First-principles data

Compound	Symmetry	System	Theory	Shortest F-Al distance [Å]	Distance of F from the nearest ideal Sc site (a vacated one) [Å]
Al₃Sc (scandium trialuminide)	Pm3̄m	F bound to the Sc vacancy, F coordinated by 3 Al	DFT (r2SCAN)	1.92	1.61